First-principles data

anatase TiO$_{2}$ supercell of 16 formula units with 1 Ti replaced by Nd and 1 H added interstitially, lowest in energy of the configurations tested, no applied stress, space group Pm / GGA-PBEsol (remark: not checked against measurements) / lowest non-acoustic phonon frequency at the gamma point (49-atom cell, LO-TO splitting omitted) 56 1/cm / highest optical phonon frequency at q = 0 (49-atom cell, no non-analytical correction) 3437 1/cm